Calculated properties

Crystal & System & Method & Remark & Result \\
\hline
V_O + H + F complex near the a-Al$_{2}$O$_{3}$/a-SiO$_{2}$ interface & a-Al$_{2}$O$_{3}$ side of interface 1, d = 1.2 Å & r2SCAN & one site in one model; a nearby site is lower; a lower state of another sort isn't counted; includes a wider rearrangement of the stack; a lower structure may be missing; not checked against measurements & H + F binding energy vs. free atoms, positive when bound, at fixed charge state +2 8.37 eV; binding energy relative to free H and F atoms, positive for bound, Fermi level at the valence-band edge (E$_{F}$ = E$_{VBM}$) of amorphous Al$_{2}$O$_{3}$ 8.37 eV; E$_{bind}$ (positive = bound) referenced to single H and F atoms in vacuum, E$_{F}$ = (E$_{VBM}$ + E$_{CBM}$)/2 of a-Al$_{2}$O$_{3}$ 9.28 eV \\
V_O + H + F complex near the a-HfO$_{2}$/a-InGaZnO$_{4}$ interface & a-HfO$_{2}$ side of interface 1, d = 0.0 Å & HSE06 & one site in one model; includes a wider rearrangement of the stack; a lower structure may be missing; not checked against measurements & H + F binding energy vs. free atoms, positive when bound, at fixed charge state +2 7.51 eV; binding energy relative to free H and F atoms, positive for bound, Fermi level at the valence-band edge (E$_{F}$ = E$_{VBM}$) of amorphous InGaZnO$_{4}$ 7.51 eV; E$_{bind}$ (positive = bound) referenced to single H and F atoms in vacuum, E$_{F}$ = (E$_{VBM}$ + E$_{CBM}$)/2 of a-InGaZnO$_{4}$ 7.51 eV; E$_{b}$(H + F), free-atom reference, positive if bound, E$_{F}$ at E$_{C}$(amorphous InGaZnO$_{4}$) 7.51 eV \\